First-principles data

Task: estimate the r2SCAN meta-GGA result for O trapped at a vacancy of N in Ti2AlN [P63/mmc] (O next to 6 Ti) (remark: not checked against measurements).
Answer: vacancy trapping energy of interstitial oxygen neglecting zero-point energy (positive when trapping is favorable) 2.46 eV and interstitial O–vacancy binding energy including zero-point energy (positive = attractive) 2.46 eV

Q: What does r2SCAN+rVV10 on rescaled r2SCAN geometries give for O trapped at a vacancy of Ta in N6 Ta5 [No. 193] (the lowest of the inequivalent Ta sites, O next to 2 Ta and 4 N) (remark: not checked against measurements; the real crystal is probably full of vacancies, unlike this ideal one; includes the vacancy's move to another kind of site; a site further from the vacancy may bind it more)?
A: The vacancy trapping energy of interstitial oxygen neglecting zero-point energy (positive when trapping is favorable) is -0.20 eV and the O–vacancy binding energy (relative to interstitial O, positive for attraction, with r2SCAN ZPE correction) is -0.19 eV.